First-principles data

r2SCAN+U run on Rb2Zn3PuF12 in C2/m finished: average volume of rubidium atoms by Bader partitioning = 26.8 Å³, average volume of zinc atoms by Bader partitioning = 8.7 Å³, average volume of plutonium atoms by Bader partitioning = 15.2 Å³, average volume of fluorine atoms by Bader partitioning = 14.3 Å³
r²SCAN run on Au2Be in I4/mmm finished: C11 = 213 GPa, C12 = 129 GPa, C13 = 137 GPa, C33 = 157 GPa, C44 = 36.5 GPa, C66 = 25.3 GPa
r²SCAN run on Zr3Ni2Si4 in C2/m, No. 12 finished: interband contribution to ε_2 at 0.5 eV = 61, interband contribution to ε_2 at 0.75 eV = 39, interband contribution to ε_2 at 1 eV = 30, interband contribution to ε_2 at 1.25 eV = 27, interband contribution to ε_2 at 1.5 eV = 26, interband contribution to ε_2 at 2 eV = 21
r²SCAN run on PdAlPaO6 in P312, No. 149 finished: mean atomic volume = 11.5 Å³ per atom